- Ba2N in R-3m, no. 166: optB86b-vdW energy of formation -0.60 eV per atom